Computed values

## tetragonal Ag1 Au2 Bi1 (P4/mmm)
DFT (r2SCAN) results
average partial charge on silver by Bader partitioning: 0.15 e
average partial charge on gold by Bader partitioning: -0.36 e
average partial charge on bismuth by Bader partitioning: 0.57 e

## C12H8Br2S (Pc)
r2SCAN+rVV10 results
average partial charge on carbon by Bader partitioning: -0.06 e
average partial charge on hydrogen by Bader partitioning: 0.05 e
average partial charge on sulfur by Bader partitioning: 0.36 e
average partial charge on bromine by Bader partitioning: -0.02 e

## orthorhombic Mn1 N4 Re1 Sr2 (Pmmn)
DFT (r2SCAN) results
average partial charge on strontium by Bader partitioning: 1.48 e
average partial charge on manganese by Bader partitioning: 1.20 e
average partial charge on rhenium by Bader partitioning: 1.96 e
average partial charge on nitrogen by Bader partitioning: -1.53 e

## orthorhombic Ni1 Rh2 Sc6 (Fmmm)
DFT (r2SCAN) results
average partial charge on scandium by Bader partitioning: 1.13 e
average partial charge on nickel by Bader partitioning: -1.80 e
average partial charge on rhodium by Bader partitioning: -2.34 e

## tetragonal Fe1 Mn1 Ti1 V1 (P4mm)
DFT (r2SCAN) results
average partial charge on titanium by Bader partitioning: 1.14 e
average partial charge on vanadium by Bader partitioning: 0.70 e
average partial charge on manganese by Bader partitioning: -0.84 e
average partial charge on iron by Bader partitioning: -1.00 e

## orthorhombic Cd1 Cs2 Se4 Si1 (Fddd)
r2SCAN+rVV10 results
average partial charge on cesium by Bader partitioning: 0.82 e
average partial charge on cadmium by Bader partitioning: 0.72 e
average partial charge on silicon by Bader partitioning: 2.20 e
average partial charge on selenium by Bader partitioning: -1.14 e

## orthorhombic Ga4 In2 Sn1 (Cmmm)
DFT (r2SCAN) results
average partial charge on indium by Bader partitioning: 0.12 e
average partial charge on gallium by Bader partitioning: -0.08 e
average partial charge on tin by Bader partitioning: 0.09 e

## tetragonal Au2 La1 Sn2 (P4/nmm)
DFT (r2SCAN) results
average partial charge on lanthanum by Bader partitioning: 1.61 e
average partial charge on gold by Bader partitioning: -1.09 e
average partial charge on tin by Bader partitioning: 0.28 e

## Ni6RhZn (Fmmm)
DFT (r2SCAN) results
average partial charge on nickel by Bader partitioning: 0.01 e
average partial charge on rhodium by Bader partitioning: -0.40 e
average partial charge on zinc by Bader partitioning: 0.36 e

## orthorhombic Fr1 S1 Tl1 (Pnma)
r2SCAN+rVV10 results
average partial charge on francium by Bader partitioning: 0.77 e
average partial charge on thallium by Bader partitioning: 0.35 e
average partial charge on sulfur by Bader partitioning: -1.12 e

## Rb2NiAuBr6 (I4/mmm)
r2SCAN+U+rVV10 results
average partial charge on rubidium by Bader partitioning: 0.87 e
average partial charge on nickel by Bader partitioning: 0.94 e
average partial charge on gold by Bader partitioning: 0.48 e
average partial charge on bromine by Bader partitioning: -0.53 e

## cubic gadolinium nitride (Fm-3m)
DFT (r2SCAN) results
average partial charge on gadolinium by Bader partitioning: 1.84 e
average partial charge on nitrogen by Bader partitioning: -1.84 e

## Ba4Ag2O (I4/mmm)
DFT (r2SCAN) results
average partial charge on barium by Bader partitioning: 1.15 e
average partial charge on silver by Bader partitioning: -1.55 e
average partial charge on oxygen by Bader partitioning: -1.50 e

## orthorhombic Ni2 Zn1 (Pnma)
DFT (r2SCAN) results
average partial charge on nickel by Bader partitioning: -0.14 e
average partial charge on zinc by Bader partitioning: 0.27 e

## tetragonal Ge2 Ir1 Zr2 (P4/mbm)
DFT (r2SCAN) results
average partial charge on zirconium by Bader partitioning: 1.44 e
average partial charge on iridium by Bader partitioning: -1.44 e
average partial charge on germanium by Bader partitioning: -0.72 e

## orthorhombic Ba1 Br1 O2 Tl1 (Cmcm)
DFT (r2SCAN) results
average partial charge on thallium by Bader partitioning: 1.29 e
average partial charge on barium by Bader partitioning: 1.63 e
average partial charge on bromine by Bader partitioning: -0.67 e
average partial charge on oxygen by Bader partitioning: -1.13 e